formula	space group	case	theory	remark	⁹¹Zr Fermi contact term A_iso [MHz]
monoclinic ZrO2	P21/c	vacancy of O next to a vacancy of Zr, charge -1, spin 1/2, on the O site with 3 Zr at a mean 2.09 Å, about C1 symmetry, nucleus: Zr with 7 O at 2.02 to 2.29 Å, 2.15 Å from the atom with the most spin	r²SCAN on HSE06 geometries	this charge is never the stable one; the isotropic part is numerically unsure by about 3 MHz; the isotropic part lacks core polarization; in a test radical the isotropic part was over 25% off the all-electron value	12.7